| Compound | Space group | Theory | Result | expt. |
|---|---|---|---|---|
| Hf3TiO8 | I-42m | HSE | electronic dielectric constant 4.65; frequency of the softest optical mode at the Brillouin-zone center 60 cm⁻¹; top of the phonon spectrum at Γ with the LO–TO correction applied 804 cm⁻¹ | - |
| Ba2Ta2O7 | Cmcm | r²SCAN | electronic dielectric constant 4.32; frequency of the softest optical mode at the Brillouin-zone center 20 cm⁻¹; top of the phonon spectrum at Γ with the LO–TO correction applied 869 cm⁻¹ | - |
| hexagonal La2O3 | - | r²SCAN | electronic dielectric constant 4.45; frequency of the softest optical mode at the Brillouin-zone center 102 cm⁻¹; top of the phonon spectrum at Γ with the LO–TO correction applied 558 cm⁻¹ | electronic permittivity 4 (from refractive index squared) |
| AsO2 | Pnma | r²SCAN | electronic dielectric constant 3.51 | - |
| La(CN2)F | Cmcm | r²SCAN | electronic dielectric constant 4.04; frequency of the softest optical mode at the Brillouin-zone center 95 cm⁻¹; top of the phonon spectrum at Γ with the LO–TO correction applied 2214 cm⁻¹ | - |
| Al5C3N | P63/mmc | r²SCAN | electronic dielectric constant 6.52; frequency of the softest optical mode at the Brillouin-zone center 91 cm⁻¹; top of the phonon spectrum at Γ with the LO–TO correction applied 893 cm⁻¹ | - |
| behierite (TaBO4) | - | HSE | electronic dielectric constant 4.47; frequency of the softest optical mode at the Brillouin-zone center 169 cm⁻¹; top of the phonon spectrum at Γ with the LO–TO correction applied 1195 cm⁻¹ | - |
| BaHo2O4 | Pnma | r²SCAN | electronic dielectric constant 4.03; frequency of the softest optical mode at the Brillouin-zone center 51 cm⁻¹; top of the phonon spectrum at Γ with the LO–TO correction applied 580 cm⁻¹ | - |
| tetragonal BaMoO4 | - | r²SCAN | electronic dielectric constant 3.38; frequency of the softest optical mode at the Brillouin-zone center 77 cm⁻¹; top of the phonon spectrum at Γ with the LO–TO correction applied 912 cm⁻¹ | - |
| La2Si3O9 | P63/m | HSE | electronic dielectric constant 2.80; frequency of the softest optical mode at the Brillouin-zone center 29 cm⁻¹; top of the phonon spectrum at Γ with the LO–TO correction applied 1112 cm⁻¹ | - |
| SrRhTeO6 | P312 | HSE06, on the structure from r²SCAN | electronic dielectric constant 4.10 | - |
| NdCrO3 (neodymium chromium oxide) | Pnma | HSE06, on the structure from r²SCAN | electronic dielectric constant 4.80 | - |
| Zr3SnO8 (zirconium tin oxide) | P-1 | r²SCAN | electronic dielectric constant 4.71; frequency of the softest optical mode at the Brillouin-zone center 98 cm⁻¹; top of the phonon spectrum at Γ with the LO–TO correction applied 792 cm⁻¹ | - |
| Zn3W2O9 (zinc tungsten oxide) | P21/m | HSE | electronic dielectric constant 3.04; frequency of the softest optical mode at the Brillouin-zone center 21 cm⁻¹; top of the phonon spectrum at Γ with the LO–TO correction applied 1046 cm⁻¹ | - |
| LaYO2(O2) | Cm | r²SCAN | electronic dielectric constant 4.04; frequency of the softest optical mode at the Brillouin-zone center 118 cm⁻¹; top of the phonon spectrum at Γ with the LO–TO correction applied 842 cm⁻¹; average polar-mode frequency ⟨ω⟩ 251 cm⁻¹ | - |
| BiAuO2 (bismuth gold oxide) | Cmcm | r²SCAN | electronic dielectric constant 6.73; frequency of the softest optical mode at the Brillouin-zone center -84 cm⁻¹; top of the phonon spectrum at Γ with the LO–TO correction applied 666 cm⁻¹ | - |